Calculated properties

Lu2Au2In in P4/mbm, No. 127, (100) surface, 11.6 Å film
functional: DFT (PBEsol)
electronic density of states near the Fermi level (within about 0.2 eV): 0.811 states/eV per atom

Ca3PbAg4Bi4 in Cm, No. 8
functional: DFT (PBEsol)
electronic density of states near the Fermi level (within about 0.4 eV): 0.136 states/eV per atom
excess enthalpy over a mechanical mixture of P63mc CaAgBi and P63mc PbAgBi: 9.499 meV atom⁻¹

NbW2Mo4 in Fmmm, No. 69, (100) surface, 7.9 Å film
functional: vdW-DF-cx
remark: doubtful: it includes the strain energy of another functional's geometry
surface energy per unit area: 3.98 J/m²

Pd5Au2Sb in I4/mmm, No. 139, (100) surface, 4.1 Å film
functional: DFT (r2SCAN)
workfunction: 4.94 eV

SrIr2B2 in Fddd, No. 70, C substitutional on B, 1 in 12
functional: DFT (PBEsol)
energy of substitution: 1.53 eV

La4YIn5 in P4/mmm, No. 123, (101) surface, 11.2 Å film
functional: hybrid DFT (HSE06)
electronic density of states near the Fermi level (within about 0.2 eV): 0.672 states/eV per atom

Hf3CP in Cmcm, No. 63, B substitutional on C, 1 in 6
functional: PET-MAD-S 1.6 (machine-learned potential)
energy of substitution: 1.12 eV

Ru2PtGa3 in P4/mmm, (110) surface, 8.6 Å film
functional: DFT (r2SCAN)
surface energy per unit area: 1.54 J/m²

InGa2AlSe6 in C2/c, No. 15, (001) surface, 6.5 Å film
functional: DFT (PBEsol)
conduction band minimum below the vacuum level: 4.45 eV

Sc8Te in P-62m, No. 189, (10-10) surface, 7.2 Å film
functional: hybrid DFT (HSE06)
calculated VBM–CBM gap: 0.00 eV

InAl4As3Sb2 in Imm2, No. 44, (010) surface, 6.3 Å film
functional: DFT (r2SCAN)
conduction band minimum below the vacuum level: 4.88 eV

HgZn5S3Se3 in Pmm2
functional: DFT (r2SCAN)
a: 3.949 Å
length of lattice vector b: 3.964 Å
lattice parameter c: 16.94 Å

RuPdGeSi in Pmn2_1, No. 31, (100) surface, 9.4 Å film
functional: DFT (PBEsol)
surface energy per unit area: 1.86 J/m²

Mg6Y6Rh2Ag2ZnAu in P-6, No. 174
functional: DFT (PBEsol)
average volume per atom: 21.7 Å³ per atom

ordered VSe0.25S0.75 in Pm, No. 6
functional: DFT (r2SCAN)
electronic density of states near the Fermi level (within about 0.4 eV): 0.814 states/eV per atom
excess enthalpy over a mechanical mixture of Pnma VS and Pnma VSe: 16.70 meV atom⁻¹

ScGaAl in Pnma, No. 62, (010) surface, 8.1 Å film
functional: DFT (r2SCAN)
surface energy per unit area: 1.46 J/m²